First-principles data

crystal; case; functional; smallest separation between an Hf atom of the molecule and an H atom of an inhibitor [angstrom]; Hf height of the precursor above the pristine layer's top heavy atom [angstrom]; net Bader charge of the adsorbed molecule [e]
bare (110) face of NiAl; "HfCl4 adsorbed on a full inhibitor layer of butanethiol (bound by BuSH → C4H9S* + ½ H2; 6.5 per nm²), 0.92 nm² cell"; r2SCAN+rVV10; 3.26; 3.7; -0.05